o-ScRuSi was studied in DFT-r2SCAN, where its interband ε2 (3 eV) equals 15 and its interband ε2 (5 eV) equals 10.
ordered ZnGa₀.₈Al₀.₂ (Pmmn, no. 59) was studied in DFT-r2SCAN, where its interband ε2 (0.5 eV) equals 208, its interband ε2 (0.75 eV) equals 139, its interband ε2 (1 eV) equals 114, its interband ε2 (1.25 eV) equals 89, its interband ε2 (1.5 eV) equals 54 and its interband ε2 (2 eV) equals 28.
Sc2MgHg (Fm-3m) was studied in DFT-r2SCAN, where its interband ε2 (0.5 eV) equals 91, its interband ε2 (0.75 eV) equals 30, its interband ε2 (1 eV) equals 23, its interband ε2 (1.25 eV) equals 24, its interband ε2 (1.5 eV) equals 18 and its interband ε2 (2 eV) equals 14.
HfMoGe (hafnium molybdenum germanide) (Pnma, no. 62) was studied in DFT-r2SCAN, where its interband ε2 (0.5 eV) equals 69, its interband ε2 (0.75 eV) equals 44, its interband ε2 (1 eV) equals 31, its interband ε2 (1.25 eV) equals 26, its interband ε2 (1.5 eV) equals 20 and its interband ε2 (2 eV) equals 22.